NaAgSn2F10·2H2O (space group C2/m) / HSE06 hybrid DFT / calculated band gap 4.28 eV